Simulation summary

- TlNaCs2F6 (Fm-3m): r²SCAN cell volume per atom 18.2 Å³/atom
- MgSrH4 (Cmc21): r²SCAN largest component of the Pockels tensor 2.55 pm/V, largest product of the cubed refractive index and the Pockels coefficient 18.5 pm/V, largest electro-optic n³r normalised to the permittivity along the field 1.77 pm/V
- β-potassium silyl (Pnma), free holes: r²SCAN + SOC maximum PF/τ at 300 K 14 ×10¹⁰ W/(m K² s), maximum PF/τ at 600 K 26 ×10¹⁰ W/(m K² s), maximum PF/τ at 900 K 34 ×10¹⁰ W/(m K² s)
- CuScSi (Pnma), mobile electrons: HSE06 + SOC maximum PF/τ at 300 K 1.1 ×10¹⁰ W/(m K² s), maximum PF/τ at 600 K 3.4 ×10¹⁰ W/(m K² s), maximum PF/τ at 900 K 4.7 ×10¹⁰ W/(m K² s)